Computed values

Formula; System; Theory; Remark; Activation barrier relative to the adsorbed reactants [eV]
α-cristobalite SiO2(101) with 4.9 single silanols per nm²; etch step (*O)3SiF + HCl(g) + H2O(g) → (*O)2SiClF + *OH + H2O(g) (HCl breaking the Si-O back bond, with H2O as the proton's relay), 1.63 nm² cell; HSE06-D3(BJ)//r2SCAN+rVV10; "r2SCAN+rVV10 missed its lab check on barriers; a higher saddle may lie on the way; a proton is already shared or passed in the adsorbed state"; 1.95